Simulation summary

a-SiO₂, reaction Si-O + H2 → Si-H + H-O of one molecule with one Si-O bond, at one 1.63 Å bond picked as typical, with the attacked Si bonded to 4 O, and the leaving O to 2 Si at an angle of 142° to the bond | PBE0-D3(BJ) on r2SCAN+rVV10 geometries (remark: the same calculation in r2SCAN+rVV10 missed its lab check on reaction energies; a learned potential made the glass) | reaction energy relative to the gas-phase molecule and the pristine glass (negative = exothermic) 1.29 eV
reaction RuCp2* → Ru(cyclo[CCHCHCHCH])(Cp)* + H* on Ru(0001) precovered with 1.3 (Cp) per nm², 1.59 nm² cell | rev-vdW-DF2 (remark: this method missed its lab check on clean surfaces' barriers; it binds differently on the clean surface) | ΔETS relative to the clean surface (gas-phase reference for both) 0.26 eV
low-density a-InGaZnO₄ (ρ = 4.75 g/cm³), In atom (neighbours O at 2.12, 2.13, 2.27 and 2.28 Å; nearest metal Ga at 3.02 Å; 3.41 Å from the defect) with the most spin in its sphere at an O vacancy holding one H (charge 0; as H on metal; the missing O was bonded to 2 In and 1 Ga; nearest metals Ga at 1.7 Å, In at 2.7 Å, Zn at 3.3 Å, Ga at 3.3 Å and In at 3.4 Å) | DFT-r2SCAN (remark: a learned potential made the glass) | s-like net spin within the atom's PAW radius 0.221 electrons | np↑ − np↓ within the atomic PAW sphere 0.102 electrons | d-projected spin population within the atomic PAW sphere -0.003 electrons
diamond cubic Si [Fd-3m], Hf on Si's site | DFT-r2SCAN (remark: may be far off, from a poor partition) | QTAIM charge of the Hf atom with the defect in the +2 charge state 1.49 e | QTAIM charge of the Hf atom with the defect in the +1 charge state 1.45 e | QTAIM charge of the Hf atom with the defect in the 0 charge state 1.42 e